optB88-vdW//rev-vdW-DF2 predicts that the step HCOOH* → HCOO* + H* on hfac-precovered Ir(111) (1.9 hfac/nm²) (1.61 nm² cell, hfac: hexafluoroacetylacetonate) (remark: not checked against measurements) has a reaction energy (each species adsorbed separately) of -0.58 eV.
rev-vdW-DF2 predicts that the surface step AlH(CH3)2(ads) → AlH(CH3)(ads) + CH3(ads) on Al/Rh-terminated RhAl(110) with a preadsorbed CH3 coverage of 7.9 nm⁻² (A = 1.01 nm²) (remark: this method puts whole depositions too far uphill; the surface itself rearranges; the layer rearranges into a higher form than its reference, and a lower one may exist) has a reaction energy (each species adsorbed separately) of 0.24 eV.
RPBE//rev-vdW-DF2 predicts that the reaction AlH2(dmap)* → AlH2* + dmap* on Al/Cu-terminated η2-CuAl(001) (axes b < c < a) (dmap: 1-dimethylamino-2-propoxide) (remark: this method puts whole depositions too far uphill) has a reaction energy (each species adsorbed separately) of 0.72 eV.
HSE06-D3(BJ)//r²SCAN+rVV10 predicts that the etch step (*Ge)SiHF2 + HF(g) + H2O(g) → *GeH + H2O(g) + SiHF3(g) (HF breaking the last Si-Ge back bond, with H2O as the proton's relay) on (111)-oriented germanium in which every top surface atom carries one H atom (in-plane cell area of 1.25 nm²) (remark: not checked against measurements; other bonds change too) has a reaction energy (from the separated reactants to the separated products) of -1.04 eV, a reaction energy (from the separated reactants to the adsorbed products, before desorption) of -1.42 eV and a desorption energy of both gaseous products of 0.38 eV.
r²SCAN+rVV10//rev-vdW-DF2 gives the reaction Cu(CF3C(O)CC(CF3)O)(cod)* → Cu(cod)* + CF3C(O)CC(CF3)O* on Al/Cu-terminated θ-CuAl2(101) (cod: 1,5-cyclooctadiene) (remark: this method puts whole depositions too far uphill) a reaction energy (each species adsorbed separately) of -1.06 eV.
rev-vdW-DF2 predicts that *CH3C(CH2)NH → *CH2C(CH2)NH + *H on the Hf/N-terminated HfN(100) facet (remark: not checked against measurements) has a reaction energy (each species adsorbed separately) of -0.09 eV.
HSE06-D3(BJ)//r²SCAN+rVV10 gives the reaction O-H* + O-Sn(NMe2)3* → (O)2Sn(NMe2)2* + HNMe2 (later ligand exchange; following O-H* + Sn(NMe2)4 → O-Sn(NMe2)3* + HNMe2; the grafted Sn is bonded to one O of the surface) on Si(100)-2×1 surface with one OH and one H per dimer and all OH groups aligned on one side of the row (simulation cell of area 1.18 nm²) (remark: not checked against measurements; may be largely strain) a reaction energy (to the separated products) of 0.35 eV, a reaction energy (to the adsorbed products, before desorption) of -0.14 eV and a desorption energy of the gaseous product of 0.50 eV.
RPBE//rev-vdW-DF2 predicts that the reaction Si2H6* + Br* → SiH3SiH2* + HBr* on Si-terminated tetragonal MoSi2(112) precovered with 6.5 Br per nm² (A = 1.24 nm²) (remark: not checked against measurements; the surface itself rearranges; the layer rearranges into a higher form than its reference, and a lower one may exist; the layer has a lower arrangement that the search missed) has a reaction energy (each species adsorbed separately) of 0.98 eV.
RPBE//rev-vdW-DF2 predicts that the cleavage of AlH(CH3)2* into Al(CH3)2* and H* on the (110) face of Al/Ni-terminated NiAl predosed with 3.0 Me-amd per square nanometre (1.64 nm² cell, Me-amd: N,N'-dimethylacetamidinate) (remark: this method puts whole depositions too far uphill) has a reaction energy (each species adsorbed separately) of -0.80 eV.
HSE06-D3(BJ)//r²SCAN+rVV10 with a ωB97M-V cluster correction predicts that the etch step (*N)2(*NH)SiH + HCl(g) → (*N)2(*NH)SiCl + H2(g) (HCl replacing H) on β-Si3N4(0001) with 6.0 × 10¹⁴ NH2/cm² and 6.0 × 10¹⁴ NH/cm² (in-plane cell area of 1.50 nm²) (remark: not checked against measurements) has a reaction energy (from the separated reactants to the separated products) of -1.03 eV, a reaction energy (from the separated reactants to the adsorbed products, before desorption) of -1.09 eV and a desorption energy of the gaseous product of 0.06 eV.
rev-vdW-DF2 gives *AlH(CH3) → *Al(CH3) + *H on Ni2Al3(10-11) (Al-terminated) (remark: this method puts whole depositions too far uphill) a reaction energy (each species adsorbed separately) of -0.14 eV.
rev-vdW-DF2 gives the reaction Al(acac)(CH3)2* → Al(CH3)2* + acac* on Rh(100) (acac: acetylacetonate) (remark: this method puts whole depositions too far uphill) a reaction energy (each species adsorbed separately) of 0.65 eV.
PBE0-D3(BJ) on r²SCAN+rVV10 geometries predicts that the reaction Si-N + HBr → Si-Br + H-N of one molecule with one Si-N bond in non-crystalline SiOCN with 11 atom % H (represented by Si40O40N18C10H14) (lowest-lying among such bonds considered) (remark: the same calculation in r2SCAN+rVV10 missed its lab check on reaction energies; the glass is a bond-switching model) has a reaction energy (from the free gas and the empty glass, negative if favourable) of -1.03 eV.
rev-vdW-DF2 predicts that the reaction ZrCp2Cl2* → Zr(cyclo[CCHCHCHCH])CpCl2* + H* on Al-terminated D023-ZrAl3(110) (remark: this method puts whole depositions too far uphill) has a reaction energy (each species adsorbed separately) of -0.28 eV.
rev-vdW-DF2 predicts that the fragmentation of the Si(CH3)3(OC(CF3)(CHC(CF3)(O))) adsorbate into surface-bound Si(CH3)2(OC(CF3)(CHC(CF3)(O))) and CH3 species on the copper (111) surface (remark: not checked against measurements) has a reaction energy (each species adsorbed separately) of 0.67 eV.
rev-vdW-DF2 gives SiHCl3* ⟶ SiHCl2* + Cl* on the Si-terminated ZrSi2(021) surface (c < a < b) (remark: not checked against measurements) a reaction energy (each species adsorbed separately) of -1.59 eV.